Calculated properties

Cs3LuI6 in C2, (130) surface | r2SCAN+rVV10 (remark: perhaps lowered by a distortion) | surface energy per unit area: 0.2 J m-2
SnGa₅La₃O₁₄ in P3, no. 143 | r2SCAN meta-GGA | volumetric mass density: 6.00 g/cc | signed distance to the hull of all other phases (positive above): -3 meV atom⁻¹ | cohesive energy per atom: 5.65 eV/atom
Li6MgIn2 in Pnnm | r2SCAN meta-GGA | E_form: -0.3 eV/atom
TaSc₃N₄ in Pm3̄m, no. 221 | r2SCAN meta-GGA | volumetric mass density: 7.04 g/cc | signed distance to the hull of all other phases (positive above): 56 meV atom⁻¹ | cohesive energy per atom: 6.87 eV/atom | N(EF): 0.20 per eV per atom
SnBe₂GeSb₄ in I4̄, no. 82 | Boltzmann equation in r2SCAN | fraction of the phonon thermal conductivity carried by interband tunneling at 300 K (r2SCAN BTE): 0.22 % | κL anisotropy (max/min) at 300 K from the r²SCAN phonon BTE: 1.09 | lattice thermal conductivity along the least conductive direction at 300 K (BTE, r2SCAN): 21.34 W/mK | mean relative phonon linewidth at 300 K (BTE, r2SCAN): 0.45 % | orientation-averaged phonon thermal conductivity at 300 K from r²SCAN Boltzmann transport calculations: 22.63 W/mK
Zr4PdGa in I422 | r2SCAN meta-GGA | E_form: -0.5 eV/atom
TiNb2C3 in C2/m, gap: HSE06, wavelength: 365, period: 100, width: 30, height: 75 | r2SCAN, with independent particles | optical constant n of the film at a wavelength of 365 nm: 3.76 | film extinction coefficient at 365 nm: 2.52
AlYCO in P6₃mc, no. 186 | r2SCAN meta-GGA | electron band mass: 0.50 m_e
AlPtCo in Cmcm, no. 63 | r2SCAN meta-GGA | maximum atomic magnetic moment μ_max: 1.76 Bohr magnetons | saturation magnetization: 0.00 T | absolute value of the spin polarization at EF: 0.00 % | magnetic energy difference ΔE = E_other − EFM (lowest-energy other order): -68 meV per magnetic atom
ScAl3N4 in Cm | PBEsol, with the gap widened to HSE06's | high-frequency dielectric constant with the band gap corrected to the HSE06 value: 4.6 | ε_static (Eg widened to the HSE06 value): 9.4
TiZr₃N₄ in R3̄m, no. 166 | r2SCAN meta-GGA | optical transmission window width above the lowest-energy plasmon: 0.00 eV | photon-energy span of the hyperbolic band: 0.00 eV | C* value in CIELAB colour space: 17 | lightness index L*: 94 | a* value: -3 | CIE 1976 colour parameter b*: 17
Ag₂SrSe₂ in P3̄m1, no. 164 | HSE06, with r2SCAN's spin-orbit correction | calculated bandgap of the photodiode absorber: 1.37 eV
PbTeO3 in P41 | AMSET (on r2SCAN's bands) | electron mobility (μe) in the PD: 4.4 cm² V⁻¹ s⁻¹ | photodiode hole mobility μh: 1.7 cm² V⁻¹ s⁻¹
AlGd₃O₆ in Cmc2₁, no. 36 | r2SCAN meta-GGA | E_form: -3.6 eV/atom
ZnBa₂Se₃ in Pnma, no. 62 | r2SCAN+rVV10 | net spin moment: 0.0 μB per atom
MgIn5S8 in R-3m, (10-11) surface | r2SCAN meta-GGA | surface energy per unit area: 0.2 J m-2
BiRbSiS₄ in P2₁/c, no. 14, (100) surface plane | r2SCAN meta-GGA (remark: perhaps lowered by a distortion) | surface energy per unit area: 0.2 J m-2
WZr₂Si₂ in P4/mbm, no. 127 | the bands' velocities (r2SCAN, with PBEsol's spin-orbit correction) | plasma energy ħω_p calculated with r2SCAN, including any SOC shift: 2.06 eV
Sn₂Ca₆NF in Fm3̄m, no. 225 | r2SCAN meta-GGA | r2SCAN phonon thermal conductivity in the a direction at 300 K from Boltzmann transport theory: 3.48 W/mK | lattice contribution to the thermal conductivity along b at 300 K (Boltzmann transport, r2SCAN meta-GGA): 3.48 W/mK | κL,c(300 K) from DFT (r2SCAN) + phonon BTE: 3.48 W/mK | phonon MFP at 50% of cumulative κL at 300 K from the Boltzmann transport equation with r2SCAN: 18.7 nm | Tr(κL)/3 of the isotopically pure material at 300 K (BTE, r2SCAN functional): 3.54 W/mK | 4-phonon to total scattering rate ratio for heat-carrying modes (phonon BTE, r2SCAN, 300 K): 15.6 %
SnIn₃O₆ in R3̄, no. 148 | HSE06 hybrid DFT | net spin moment: 0.0 μB per atom
VGaO₄ in C2/m, no. 12, (010) surface plane | r2SCAN+U | surface energy per unit area: 0.6 J m-2
cinnabar-type HgSe in P3₂21, no. 154, temperature: 600, carriers: electrons, doping: 19 | r2SCAN meta-GGA | ratio of the maximum n-type power factor along the best axis to the worst-axis power factor at the same carrier concentration (AMSET, 600 K): 1.3 | peak n-type ZT at 600 K with an assumed lattice thermal conductivity: 0.31 | CBM deformation potential E_def: 1.7 eV | AMSET input high-frequency relative permittivity: 10.1
Ga₃AsTeSe₂ in Cm, no. 8 | rev-vdW-DF2 | net spin moment: 0.0 μB per atom
MoPdO₄ in P1̄, no. 2 | r2SCAN+U | modulus of rigidity: 44 GPa | Young's modulus (Y): 116 GPa